r²SCAN gives Fe$_{2}$RaAsP (No. 107) a largest atom-resolved magnetic moment of 2.79 μ_B, a μ_0M_s of 0.00 T, a magnitude of the spin polarisation P at the Fermi energy of 0.0 % and a FM stabilisation energy against the most favourable competing order of -319 meV per magnetic atom. HSE06 gives ThLi$_{2}$O$_{3}$ (No. 15) a calculated minimum direct energy gap of 5.15 eV.